First-principles data

gaseous GeF4(OH2), name: aquatetrafluorogermanium; binary-encounter-Bethe (BEB) theory on Hartree-Fock orbitals with an ωB97M-V threshold (remark: not checked against measurements); peak electron-impact total ionization cross section (TICS): 8.08 Å²; energy of the electron-impact ionisation cross-section maximum: 116 eV
gaseous SiHFBrI, name: bromofluoroiodosilane; binary-encounter-Bethe (BEB) theory on Hartree-Fock orbitals with an ωB97M-V threshold (remark: not checked against measurements); peak electron-impact total ionization cross section (TICS): 12.3 Å²; energy of the electron-impact ionisation cross-section maximum: 65 eV
gaseous CHF2CF2CH2F, name: 1,1,2,2,3-pentafluoropropane; binary-encounter-Bethe (BEB) theory on Hartree-Fock orbitals with an ωB97M-V threshold (remark: its ionization threshold is unsure); peak electron-impact total ionization cross section (TICS): 9.85 Å²
gaseous GaBr3(NCMe), name: (acetonitrile)tribromogallium; binary-encounter-Bethe (BEB) theory on Hartree-Fock orbitals with an ωB97M-V threshold (remark: not checked against measurements); peak electron-impact total ionization cross section (TICS): 20.3 Å²; energy of the electron-impact ionisation cross-section maximum: 67 eV
gaseous NiClBr, name: bromochloronickel; binary-encounter-Bethe (BEB) theory on Hartree-Fock orbitals with an ωB97M-V threshold (remark: not checked against measurements; Hartree-Fock's electronic state may differ from DFT's); peak electron-impact total ionization cross section (TICS): 9.78 Å²; energy of the electron-impact ionisation cross-section maximum: 69 eV
gaseous RuH(PF3), name: hydrido(trifluorophosphine)ruthenium; binary-encounter-Bethe (BEB) theory on Hartree-Fock orbitals with an ωB97M-V threshold (remark: not checked against measurements; Hartree-Fock's electronic state may differ from DFT's); peak electron-impact total ionization cross section (TICS): 11.7 Å²; energy of the electron-impact ionisation cross-section maximum: 90 eV
gaseous TiCl(NMe2), name: chloro(dimethylamido)titanium; binary-encounter-Bethe (BEB) theory on Hartree-Fock orbitals with an ωB97M-V threshold (remark: not checked against measurements; Hartree-Fock's electronic state may differ from DFT's); peak electron-impact total ionization cross section (TICS): 14.6 Å²; energy of the electron-impact ionisation cross-section maximum: 74 eV
gaseous ZnEtI, name: ethyliodozinc; binary-encounter-Bethe (BEB) theory on Hartree-Fock orbitals with an ωB97M-V threshold (remark: not checked against measurements); peak electron-impact total ionization cross section (TICS): 13.6 Å²; energy of the electron-impact ionisation cross-section maximum: 64 eV
gaseous CHF2Br, name: bromodifluoromethane; binary-encounter-Bethe (BEB) theory on Hartree-Fock orbitals with an ωB97M-V threshold (remark: not checked against measurements); peak electron-impact total ionization cross section (TICS): 7.41 Å²; energy of the electron-impact ionisation cross-section maximum: 86 eV
gaseous Ir(EtCp)(cod), name: (1,5-cyclooctadiene)(ethylcyclopentadienyl)iridium; binary-encounter-Bethe (BEB) theory on Hartree-Fock orbitals with an ωB97M-V threshold (remark: not checked against measurements; Hartree-Fock's electronic state may differ from DFT's); peak electron-impact total ionization cross section (TICS): 41.4 Å²; energy of the electron-impact ionisation cross-section maximum: 74 eV
gaseous GeCl3(acac), name: (acetylacetonato)trichlorogermane; binary-encounter-Bethe (BEB) theory on Hartree-Fock orbitals with an ωB97M-V threshold (remark: not checked against measurements); peak electron-impact total ionization cross section (TICS): 24.6 Å²; energy of the electron-impact ionisation cross-section maximum: 78 eV
gaseous NbOF3, name: trifluorooxoniobium; binary-encounter-Bethe (BEB) theory on Hartree-Fock orbitals with an ωB97M-V threshold (remark: not checked against measurements; Hartree-Fock's electronic state may differ from DFT's); peak electron-impact total ionization cross section (TICS): 7.40 Å²; energy of the electron-impact ionisation cross-section maximum: 116 eV
gaseous GeO2, name: germanium dioxide; binary-encounter-Bethe (BEB) theory on Hartree-Fock orbitals with an ωB97M-V threshold; peak electron-impact total ionization cross section (TICS): 5.59 Å²
gaseous nBu, name: butyl radical; binary-encounter-Bethe (BEB) theory on Hartree-Fock orbitals with an ωB97M-V threshold; peak electron-impact total ionization cross section (TICS): 10.9 Å²
gaseous TeBr2, name: tellurium dibromide; binary-encounter-Bethe (BEB) theory on Hartree-Fock orbitals with an ωB97M-V threshold (remark: not checked against measurements); peak electron-impact total ionization cross section (TICS): 12.9 Å²; energy of the electron-impact ionisation cross-section maximum: 58 eV
gaseous ZnMe(OtBu), name: (tert-butoxo)(methyl)zinc; binary-encounter-Bethe (BEB) theory on Hartree-Fock orbitals with an ωB97M-V threshold (remark: not checked against measurements); peak electron-impact total ionization cross section (TICS): 17.7 Å²; energy of the electron-impact ionisation cross-section maximum: 80 eV
gaseous GaMe(OEt), name: ethoxo(methyl)gallium; binary-encounter-Bethe (BEB) theory on Hartree-Fock orbitals with an ωB97M-V threshold (remark: not checked against measurements); peak electron-impact total ionization cross section (TICS): 12.9 Å²; energy of the electron-impact ionisation cross-section maximum: 78 eV
gaseous GaH(NH2)2, name: diamidohydridogallium; binary-encounter-Bethe (BEB) theory on Hartree-Fock orbitals with an ωB97M-V threshold (remark: not checked against measurements); peak electron-impact total ionization cross section (TICS): 8.42 Å²; energy of the electron-impact ionisation cross-section maximum: 78 eV
gaseous Si(SiH3), name: (silyl)silicon; binary-encounter-Bethe (BEB) theory on Hartree-Fock orbitals with an ωB97M-V threshold (remark: not checked against measurements); peak electron-impact total ionization cross section (TICS): 8.96 Å²; energy of the electron-impact ionisation cross-section maximum: 52 eV
gaseous TiF4(PMe3), name: tetrafluoro(trimethylphosphine)titanium; binary-encounter-Bethe (BEB) theory on Hartree-Fock orbitals with an ωB97M-V threshold (remark: not checked against measurements; Hartree-Fock's electronic state may differ from DFT's); peak electron-impact total ionization cross section (TICS): 17.1 Å²; energy of the electron-impact ionisation cross-section maximum: 93 eV
gaseous SiH3(CH2Ph), name: (benzyl)silane; binary-encounter-Bethe (BEB) theory on Hartree-Fock orbitals with an ωB97M-V threshold (remark: not checked against measurements); peak electron-impact total ionization cross section (TICS): 19.1 Å²; energy of the electron-impact ionisation cross-section maximum: 71 eV
gaseous RuF5, name: ruthenium pentafluoride; binary-encounter-Bethe (BEB) theory on Hartree-Fock orbitals with an ωB97M-V threshold (remark: not checked against measurements; its ionization threshold is unsure; Hartree-Fock's electronic state may differ from DFT's); peak electron-impact total ionization cross section (TICS): 8.17 Å²; energy of the electron-impact ionisation cross-section maximum: 127 eV
gaseous BrF2, name: bromine difluoride; binary-encounter-Bethe (BEB) theory on Hartree-Fock orbitals with an ωB97M-V threshold (remark: not checked against measurements); peak electron-impact total ionization cross section (TICS): 5.16 Å²; energy of the electron-impact ionisation cross-section maximum: 102 eV
gaseous Sr(O2CH)2, name: bis(formato)strontium; binary-encounter-Bethe (BEB) theory on Hartree-Fock orbitals with an ωB97M-V threshold (remark: not checked against measurements); peak electron-impact total ionization cross section (TICS): 11.7 Å²; energy of the electron-impact ionisation cross-section maximum: 90 eV
gaseous SF4Cl, name: chlorotetrafluorosulfur; binary-encounter-Bethe (BEB) theory on Hartree-Fock orbitals with an ωB97M-V threshold; peak electron-impact total ionization cross section (TICS): 8.81 Å²
gaseous Rh(CO)(PF3), name: carbonyl(trifluorophosphine)rhodium; binary-encounter-Bethe (BEB) theory on Hartree-Fock orbitals with an ωB97M-V threshold (remark: not checked against measurements; its ionization threshold is unsure; Hartree-Fock's electronic state may differ from DFT's); peak electron-impact total ionization cross section (TICS): 13.1 Å²; energy of the electron-impact ionisation cross-section maximum: 98 eV
gaseous SiMe4, name: tetramethylsilane; binary-encounter-Bethe (BEB) theory on Hartree-Fock orbitals with an ωB97M-V threshold (remark: not checked against measurements); peak electron-impact total ionization cross section (TICS): 15.5 Å²; energy of the electron-impact ionisation cross-section maximum: 70 eV
gaseous SI, name: sulfur monoiodide; binary-encounter-Bethe (BEB) theory on Hartree-Fock orbitals with an ωB97M-V threshold (remark: not checked against measurements); peak electron-impact total ionization cross section (TICS): 8.65 Å²; energy of the electron-impact ionisation cross-section maximum: 57 eV
gaseous RhCl(CO)3, name: tricarbonylchlororhodium; binary-encounter-Bethe (BEB) theory on Hartree-Fock orbitals with an ωB97M-V threshold (remark: not checked against measurements; Hartree-Fock's electronic state may differ from DFT's); peak electron-impact total ionization cross section (TICS): 15.4 Å²; energy of the electron-impact ionisation cross-section maximum: 88 eV
gaseous GaH(OiPr), name: hydrido(isopropoxo)gallium; binary-encounter-Bethe (BEB) theory on Hartree-Fock orbitals with an ωB97M-V threshold (remark: not checked against measurements); peak electron-impact total ionization cross section (TICS): 12.7 Å²; energy of the electron-impact ionisation cross-section maximum: 78 eV
gaseous SiH2(C2H4), name: (ethylene)dihydridosilicon; binary-encounter-Bethe (BEB) theory on Hartree-Fock orbitals with an ωB97M-V threshold (remark: not checked against measurements); peak electron-impact total ionization cross section (TICS): 9.37 Å²; energy of the electron-impact ionisation cross-section maximum: 66 eV
gaseous IrBr, name: iridium monobromide; binary-encounter-Bethe (BEB) theory on Hartree-Fock orbitals with an ωB97M-V threshold (remark: not checked against measurements; Hartree-Fock's electronic state may differ from DFT's); peak electron-impact total ionization cross section (TICS): 10.4 Å²; energy of the electron-impact ionisation cross-section maximum: 66 eV